Simulation summary

We ran SevenNet-l3i5 (machine-learned potential) on BiLiNa2O4 [P-6m2, No. 187] and found that its average volume per atom is 14.0 A^3/atom.
When HfN7Ti6 [C2/m, No. 12] (uniaxial strain ∥ [001]: -2.4%) is calculated with DFT (r2SCAN), the first-shell N bond distance (max.) is 2.197 Å and the average transverse strain is 0.635 %.
When CdZn3O4 [P-4m2] is calculated with DFT (LDA), the conduction-band effective mass is 0.08 m0.
We ran PBE+D3(BJ) on AsO5V [P-1, No. 2] (biaxial ε_∥ = +1%, (001) plane) (remark: doubtful) and found that its directionally averaged hole effective mass (harmonic mean) is 7.212 m0.